When the recoil ejection of Br from the surface of bare buckled-dimer Si(100)-p(2×2) + Br (3.4 nm⁻²) (outward normal impulse on an outermost bromine atom bound to 1 surface silicon atom, recoil energy 4.746 eV, one trajectory in a 1.18 nm² simulation cell at 0 K) is calculated with r²SCAN molecular dynamics, the E_kin,⊥ of the Br atom at 16.28 fs is 3.90 eV, the E_kin,⊥ of the Br atom at 35.22 fs is 2.67 eV, the E_kin,⊥ of the Br atom at 58.12 fs is 1.61 eV, the E_kin,⊥ of the Br atom at 85.95 fs is 0.90 eV, the E_kin,⊥ of the Br atom at 121.72 fs is 0.57 eV and the E_kin,⊥ of the Br atom at 169.41 fs is 0.39 eV.
When the rearranged defect that replaces one Au with N in AuAl (space group P2₁/m) (angle between the a and c axes of 92°) is calculated with RPBE + defect scattering theory (remark: not checked against measurements; less reliable, as a host atom has left its site), the isotropic average of the dilute-limit defect resistivity per at.% is 24.8 μΩ cm per at.%.
We ran RPBE on rescaled rev-vdW-DF2 geometries on O at a subsurface interstitial site of the Ni-terminated δ-phase Ni₂Si(100) surface (in the b < a < c setting, O surface density 1.9 atoms/nm², most stable site in the first 2.15 Å below the surface) (remark: the same calculation in rev-vdW-DF2 missed its lab check on pure metals; the clean slab may be magnetic; a whole plane shifted sideways, so it may depend on the slab's size) and found that its energy change on absorbing O from H₂O(g) and releasing H₂(g) (negative if energetically favourable) is 2.48 eV.
We ran RPBE ΔSCF on r²SCAN+rVV10 geometries on a surface Mo atom (bonded to H and 10 Mo; level with the adsorbate-free surface's top heavy atom) beside intact adsorbed Hf(OtBu)4 on adsorbate-free Mo(110) (surface coverage 0.65 nm⁻²) (remark: its lab check passed, but had no case like this) and found that its Mo 3d5/2 core-level binding energy relative to EF (calibrated against one experimental peak) is 227.65 eV and its Mo 3d5/2 relative binding energy (substrate line set to zero) is -0.24 eV.